[DFT (r2SCAN)] CdI3Na in R-3, No. 148, +2% biaxial strain in the (0001) plane, other dimensions held: me* = 0.32 m0
[vdW-DF3-opt2] C20H16Br2 in P-1, No. 2, +1.6% biaxial strain in the (001) plane (remark: doubtful): me* = 1.92 m0
[DFT-PBEsol] Lu2MgO4 in Cmce, No. 64: me* = 0.35 m0
[DFT (LDA)] AgAl4Au3O8 in Imm2, No. 44: me* = 0.59 m0